First-principles data

## adsorbate-free Ta (110) facet, surface Ta atom (bonded to 10 Ta, and to 2 C and W of the adsorbate; 0.1 Å above the adsorbate-free surface's top heavy atom) beside reacted W(CO)6 (split into C5O5W (on Ta) and CO (on Ta)), θ = 0.81 nm⁻²
PBEsol ΔSCF on r²SCAN+rVV10 geometries results
remark: its lab check passed, but had no case like this; other products may be lower
Ta 4f7/2 core-level binding energy relative to E_F (calibrated against one experimental peak): 22.25 eV
Ta 4f7/2 binding energy shift relative to the substrate peak: 0.68 eV

## clean c-TaN(100) with a distorted structure, surface Ta atom (bonded to 5 N, and to 2 C of the adsorbate; 0.1 Å below the adsorbate-free surface's top heavy atom; one of 2 alike) beside intact adsorbed dicobalt hexacarbonyl tert-butylacetylene, θ = 0.65 nm⁻²
r²SCAN ΔSCF on r²SCAN+rVV10 geometries results
remark: its lab check passed, but had no case like this; the thin slab distorts; the surface is metastable, as it has a lower form; a lower magnetic state wasn't used; partly dissociated, with a bond stretched by over 18%; the slab is probably too thin, so it may be 0.4 eV off; its calibration, in a metal, may not carry over
Ta 4f7/2 core-level binding energy relative to E_F (calibrated against one experimental peak): 23.97 eV